With r2SCAN meta-GGA, we obtain for a (100) slab of Cs₂ReFBr₅ [I4mm] (d_slab = 11.2 Å) (remark: not the ground state) an ionization potential of 5.87 eV.
Calculations on a (010) slab of Ca₄PBr₅ [C2/m] (d_slab = 4.2 Å) with MGGAC yield an ionization potential of 5.04 eV.
Calculations on a 2D sheet of Pd₂GeO₆ [C2/m] (2-layer-thick film) with HSE06+D3(BJ) yield an ionization potential of 9.31 eV.
With HLE16, we obtain for a (110) slab of In₂GaAlSe₆ [C2/c] (d_slab = 8.7 Å) an ionization potential of 7.13 eV.
With HSE12s, we obtain for the (11-20) surface of KBiSSe [R3m] (4.2 Å film) an ionization potential of 4.98 eV.
With r2SCAN+D3(BJ), we obtain for a (010) slab of Cu₂HfS₃ [P2₁/m] (d_slab = 3.6 Å) an ionization potential of 5.51 eV.
With DFT (PBEsol), we obtain for a (11-20) slab of CuPt-ordered In₂PAs (d_slab = 8.5 Å) an ionization potential of 5.07 eV.
Calculations on a (11-20) slab of SrNiTeO₆ [P312] (d_slab = 5.0 Å) with LDA+U+SOC yield an ionization potential of 7.46 eV.